SnMnK in P4/nmm, No. 129 by DFT (PBE) => maximum local moment m_max 3.60 μB, μ_0M_s 0.00 T, abs((N_↑ − N_↓)/(N_↑ + N_↓)) at EF 0.0 %, E(lowest non-FM order) − E(FM) -8 meV per magnetic atom
ordered MnCr2Se0.5S3.5 in R3m, No. 160 by r2SCAN meta-GGA => maximum local moment m_max 4.11 μB, μ_0M_s 0.53 T, E(lowest non-FM order) − E(FM) -6 meV per magnetic atom [experiment: MnCr2Se0.5S3.5 (alloy, spinel, Fd-3m): saturation moment per atom 0.457 μB (1.5 K, extrapolated to zero field)]